First-principles data

AlFeVC in P-3m1
functional: r²SCAN
net spin moment: 0.00 μB per atom

AlV2Ti in F-43m
functional: r²SCAN
net spin moment: 0.03 μB per atom

MnAl6Si4O19 in P21/m
functional: r2SCAN+U
net spin moment: 0.00 μB per atom

Pd6NiCo2 in C2/m
functional: r²SCAN
net spin moment: 0.79 μB per atom